Computed values

At the PET-OMAD-S (machine-learned potential) level, Hf5NbPd4Al6 in Amm2 (remark: doubtful: the cell and its end members may not have kept one structure) shows an enthalpy of mixing ΔH_mix from the P-62m end members Hf₃Pd₂Al₃ and Nb₃Pd₂Al₃ of 4.442 meV per atom.